r2SCAN meta-GGA run on Ta3Ir12Ge2 (space group Amm2, #38) finished: net magnetic moment = 0.0 μB/atom
r2SCAN meta-GGA run on BaAl2C2 (space group P21/m, #11) finished: formation energy = -0.2 eV/atom
HSE06 hybrid DFT run on KNaCaSnO4 (space group I-4, #82) finished: formation energy = -1.9 eV/atom
r2SCAN+rVV10 run on Y8Bi7Te9 (space group P-4m2, #115) finished: formation energy = -1.2 eV/atom
r2SCAN meta-GGA run on Zn5Ga16Sn3Sb24 (space group P2, #3), (012) slab finished: surface energy = 0.6 J/m2
RPBE run on Ni3SbAs (space group P-6m2, #187), (0001) slab finished: adsorption energy of H by RPBE = -0.05 eV, adsorption energy of O by RPBE = 1.12 eV, adsorption energy of H less that of O by RPBE = -1.18 eV
r2SCAN+rVV10 run on BaFeO4 (space group Pnma) finished: density = 4.80 g/cm³, energy above competing phases = 9 meV/atom, cohesive energy = 5.04 eV/atom
r2SCAN meta-GGA run on double perovskite Sr2NdTaO6, (100) slab finished: adsorption energy of whole H2 in r2SCAN = -0.14 eV